Calculated properties

crystal	space group	case	method	remark	quadrupole coupling eQVzz/h of ¹⁷O [MHz]	net spin on the atom (in its Voronoi cell) [electrons]
HfO2	Pca21	Sc on Hf's site next to Ti on Hf's site, charge 0, spin 1/2, about C1 symmetry, nucleus: O with 3 Hf at 2.02 to 2.20 Å, 2.59 Å from the atom with the most spin	r²SCAN on HSE06 geometries	a lower, rearranged state exists; the electron may be partly the host's own	1.88	0.086